Computed values

optB88-vdW//rev-vdW-DF2 predicts that adsorbed HCOOH → adsorbed COOH + adsorbed H on Ru(101̄5) bearing 1.2 adsorbed chd per nm² (1.69 nm² cell, chd: 1,3-cyclohexadiene) (remark: the same calculation in rev-vdW-DF2 missed its lab check on clean surfaces' barriers; the saddle is mainly another motion than the bond's breaking) has a reaction barrier measured from the adsorbed reactant of 0.17 eV and a reverse activation energy relative to the separately adsorbed products of 0.76 eV.

rev-vdW-DF2 predicts that the loss of one F atom from adsorbed AlF₂ to the Pt(111) surface, leaving AlF* and F* (remark: this method missed its lab check) has a reaction barrier measured from the adsorbed reactant of 1.62 eV.

rev-vdW-DF2 gives the dissociation of adsorbed SiI₂OCH(CH₃)₂ into adsorbed SiIOCH(CH₃)₂ and adsorbed I on the Si-terminated (021) surface of C49-TiSi₂ (indexed with a < c < b) (remark: this method missed its lab check; the saddle is mainly another motion than the bond's breaking) a reaction barrier measured from the adsorbed reactant of 0.00 eV.

optB88-vdW//rev-vdW-DF2 predicts that the reaction SiClCH3* → SiCH3* + Cl* on Mo/Si-terminated tetragonal MoSi2(110) (remark: the same calculation in rev-vdW-DF2 missed its lab check) has a reaction barrier measured from the adsorbed reactant of 0.01 eV.

RPBE//rev-vdW-DF2 gives the CC(O)CC(CF₃)O* → CCCC(CF₃)O* + O* step on the (101) face of Al/Cu-terminated θ-CuAl₂ (remark: the surface itself rearranges) a reaction barrier measured from the adsorbed reactant of 0.90 eV.

r2SCAN+rVV10//rev-vdW-DF2 gives the reaction MoH2(EtCp)2* → MoH2(cyclo[C(CH2CH2)CHCHCHCH])(EtCp)* + H* on Mo(110) precovered with 9.1 NH per nm² (1.75 nm² cell) (remark: the same calculation in rev-vdW-DF2 missed its lab check on clean surfaces' barriers; the layer rearranges into a higher form than its reference, and a lower one may exist; an adsorbate's ring lies on the surface, and has nearly left its metal; the layer has a lower arrangement that the search missed; the program warned about an electronic state) a reaction barrier measured from the adsorbed reactant of 1.16 eV.

r2SCAN+rVV10//rev-vdW-DF2 gives the dissociation step *Ru(C2H4)F4 → *RuF4 + *C2H4 on the (110) facet of RuAl terminated by both Al and Ru (remark: the same calculation in rev-vdW-DF2 missed its lab check; the energy of spin polarization is rev-vdW-DF2's; only an estimate, as no saddle converged; the slab's lower magnetic state isn't used) a reaction barrier measured from the adsorbed reactant of 0.74 eV.

RPBE//rev-vdW-DF2 gives the reaction Al(CH2CHCH2)(N(CH3)2)* → Al(CH2CHCH2)* + N(CH3)2* on Al-terminated Ni2Al3(10-11) a reaction barrier measured from the adsorbed reactant of 0.77 eV.

r2SCAN+rVV10//rev-vdW-DF2 predicts that the reaction Ni(CH2CHCH2)(Cp)* → Ni(CH2CHCH2)* + (Cp)* on Ni/Si-terminated NiSi(111) precovered with 4.3 I per nm² (surface cell area 1.16 nm²) (remark: the same calculation in rev-vdW-DF2 missed its lab check on clean surfaces' barriers; the layer rearranges into a higher form than its reference, and a lower one may exist; DFT didn't follow the whole path) has a reaction barrier measured from the adsorbed reactant of 0.77 eV.

rev-vdW-DF2 predicts that the reaction SiH2CH3* → CH3* + SiH2* on Si/Ti-terminated Ti5Si3(0001) (remark: this method missed its lab check; the program warned about an electronic state) has a reaction barrier measured from the adsorbed reactant of 1.48 eV.

optB88-vdW//rev-vdW-DF2 predicts that the reaction WF6* → WF5* + F* on Si-terminated tetragonal WSi2(112) precovered with 6.4 Cl per nm² (1.24 nm² cell) (remark: the same calculation in rev-vdW-DF2 missed its lab check on clean surfaces' barriers; the surface itself rearranges; the layer has a lower arrangement that the search missed; may include a further rebuilding of the surface) has a reaction barrier measured from the adsorbed reactant of 0.56 eV.

optB88-vdW//rev-vdW-DF2 predicts that the reaction Al(CH2CHCH2)Cl2* → Al(CH2CHCH2)Cl* + Cl* on Al-terminated NiAl(100) (remark: the same calculation in rev-vdW-DF2 missed its lab check) has a reaction barrier measured from the adsorbed reactant of 0.01 eV and a transition-state energy relative to the gas-phase reactant of -3.31 eV.

optB88-vdW//rev-vdW-DF2 gives CH₃C(CH₃)NCCHN* → CH₃C(CH₂)NCCHN* + H* on Co/Si-terminated CoSi₂(110) (remark: the same calculation in rev-vdW-DF2 missed its lab check) a reaction barrier measured from the adsorbed reactant of 1.04 eV.

RPBE//rev-vdW-DF2 predicts that the reaction Cu(C2H5)* → Cu* + C2H5* on Al/Cu-terminated η2-CuAl(001) (axes b < c < a) has a reaction barrier measured from the adsorbed reactant of 0.54 eV.

optB88-vdW//rev-vdW-DF2 predicts that the reaction Ir(cod)(Cp)* → Ir(cyclo[CCH2CH2CHCHCH2CH2CH])(Cp)* + H* on Ir(211) precovered with 7.7 CO per nm² (1.82 nm² cell, cod: 1,5-cyclooctadiene) (remark: the same calculation in rev-vdW-DF2 missed its lab check on clean surfaces' barriers) has a reaction barrier measured from the adsorbed reactant of 0.68 eV.

optB88-vdW//rev-vdW-DF2 gives the conversion of cyclo[CH(CH₃)CH₂N(CH₃)₂SiHO]* into SiHN(CH₂CH(CH₃)(O))(CH₃)₂* on nickel(111) (remark: the same calculation in rev-vdW-DF2 missed its lab check) a reaction barrier measured from the adsorbed reactant of 1.23 eV.

RPBE//rev-vdW-DF2 gives the decomposition of CH₃CH(CH₃)OH* to CH₃C(CH₃)OH* + H* over Rh(111) in the presence of coadsorbed cyclopentadienyl (Cp) at 1.9 nm⁻² (surface cell area 1.57 nm²) (remark: the reactant is unbound in this method, so this means little) a reaction barrier measured from the adsorbed reactant of 1.03 eV.

r2SCAN+rVV10//rev-vdW-DF2 gives the reaction CN* → C* + N* on Sc/Si-terminated ScSi(010) (axes c < a < b) (remark: the same calculation in rev-vdW-DF2 missed its lab check) a reaction barrier measured from the adsorbed reactant of 2.06 eV.